Within r2SCAN+U shifted to the HSE06 gap, Co2BiAgF8 (Cmmm) is found to have an absorption threshold for vertical transitions at α = 1 μm⁻¹ of 4.20 eV, a theoretical absorption threshold measured from the band-gap energy of 0.27 eV, an absorption threshold for vertical transitions at α = 10 μm⁻¹ of 5.71 eV, a direct optical absorption coefficient α at λ = 589 nm of 0.00 per μm and an ideal solar cell efficiency η (thickness L = 0.5 μm, direct absorption) of 0.0 %.
Within r2SCAN meta-GGA, SrScS2F (P4/mmm) is found to have a DOS effective mass md* of the conduction band of 0.60 mₑ, a conduction-band effective DOS at 300 K of 1.2e+19 per cm³, an energy offset of the second conduction band from the first of 0.73 eV, an effective mass of holes of 0.56 mₑ, a mh* (DOS) of 0.70 mₑ and an effective density of states in the valence band at 300 K of 1.5e+19 per cm³.